DFT results

HSE06 run on orthorhombic AlMg₂NaS₂Se₂ [Fmm2] finished: hole effective mass (harmonic mean over directions) = 1.728 m0, alloy formation enthalpy from the I4̄2m parent compounds NaMg₂AlS₄ and NaMg₂AlSe₄ = 5.511 meV per atom
HISS run on monoclinic CuS₃SrY [P2₁/m] (remark: doubtful) finished: hole effective mass (harmonic mean over directions) = 0.953 m0
PBEsol run on cubic BaO₆SnSrTi [F4̄3m] (remark: doubtful) finished: hole effective mass (harmonic mean over directions) = 1.086 m0
TPSS run on rhombohedral F₃Na [R3̄m] (remark: doubtful) finished: hole effective mass (harmonic mean over directions) = 5.298 m0
r²SCAN+D3(BJ) run on NaTaOCl4 [C2/m] (remark: doubtful) finished: hole effective mass (harmonic mean over directions) = 2.748 m0
MS-PBEl run on Fr2MgSe2 [Ibam] finished: hole effective mass (harmonic mean over directions) = 1.537 m0
LDA run on monoclinic AlGa₂Li₃S₆ [Cm] (remark: doubtful) finished: hole effective mass (harmonic mean over directions) = 0.578 m0
r²SCAN-L run on TlCdAsBr6 [P312] finished: hole effective mass (harmonic mean over directions) = 1.560 m0
PBEsol run on tetragonal Cd₂CuGaS₄ [I4̄2m] finished: hole effective mass (harmonic mean over directions) = 0.439 m0
r2SCAN run on tetragonal Cd₂STe [I4̄2d] finished: hole effective mass (harmonic mean over directions) = 0.285 m0, polycrystalline shear modulus in the Voigt-Reuss-Hill approximation = 15.59 GPa, Young's modulus E in the Hill approximation = 42.31 GPa, C11 = 61.27 GPa, C12 = 43.15 GPa, C13 = 43.71 GPa
TM run on monoclinic LaMo₂N₆Y [Pm] (remark: doubtful) finished: hole effective mass (harmonic mean over directions) = 0.989 m0
MS-B86bl run on InAt3 [C2/m], sheet, 1 layer finished: hole effective mass (harmonic mean over directions) = 0.495 m0
LDA run on hexagonal BiClTe [P6₃mc], sheet, 2-layer slab finished: hole effective mass (harmonic mean over directions) = 1.226 m0
PBEsol run on triclinic Ir₃P₈Rh [P1] finished: hole effective mass (harmonic mean over directions) = 0.332 m0, median optical excitation energy = 3.907 eV, alloy formation enthalpy from the P21/c parent compounds RhP₂ and IrP₂ = -0.491 meV per atom
LDA run on tetragonal Bi₂Ca₅O₂ [P4/mmm] finished: hole effective mass (harmonic mean over directions) = 0.161 m0, polycrystalline shear modulus in the Voigt-Reuss-Hill approximation = 39.03 GPa, Young's modulus E in the Hill approximation = 97.41 GPa, C11 = 107.7 GPa, C12 = 62.90 GPa, C13 = 30.54 GPa
vdW-DF3-opt2 run on monoclinic Ca₃O₈V₂ [C2/m] (remark: doubtful) finished: hole effective mass (harmonic mean over directions) = 2.273 m0
PBEsol run on tetragonal Cd₂S₄Sn [I4̄] finished: hole effective mass (harmonic mean over directions) = 0.387 m0
optB88-vdW run on rhombohedral FH₃Mg₈N₄ [R3̄m] (remark: doubtful) finished: hole effective mass (harmonic mean over directions) = 0.919 m0
r2SCAN run on cubic BaBiHgNa [F4̄3m] finished: hole effective mass (harmonic mean over directions) = 1.399 m0
r²SCAN+D3(BJ) run on orthorhombic NbO₅V [Pmn2₁] finished: hole effective mass (harmonic mean over directions) = 2.144 m0
r2SCAN run on monoclinic La₃O₁₂Y₅ [Pm] finished: hole effective mass (harmonic mean over directions) = 2.069 m0, alloy formation enthalpy from the Pnma parent compounds Y₂O₃ and La₂O₃ = 24.22 meV per atom
r2SCAN run on Zn5SSe2Te2 [Cm] (remark: doubtful) finished: hole effective mass (harmonic mean over directions) = 0.284 m0
r²SCAN+rVV10 run on monoclinic CaI₃Tl [P2₁/m] finished: hole effective mass (harmonic mean over directions) = 0.730 m0
r²SCAN+D3(BJ) run on orthorhombic CdS₃Te₂Zn₄ [Imm2] finished: hole effective mass (harmonic mean over directions) = 0.539 m0